First-principles data

Compound & Symmetry & Method & Formation energy from the elements [eV/atom] \\
\hline
Nb2AsP & Imm2 & MACE-MPA-0 (machine-learned potential) & -0.8 \\